Simulation summary

Formula & Case & Functional & Remark & 0/-1 CTL referenced to the VBM of amorphous Si$_{3}$N$_{4}$ [eV] & -1/-2 CTL referenced to the VBM of amorphous Si$_{3}$N$_{4}$ [eV] \\
\hline
V_O near the interface of SiO$_{2}$ and Si$_{3}$N$_{4}$, with SiO$_{2}$ on top & interface 1, depth 0.4 Å into a-SiO$_{2}$, 2 silicon neighbors & TASK & one site in one model; the carrier is trapped on other atoms nearby; the same calculation in HSE06 missed its lab check & 2.80 & 3.39 \\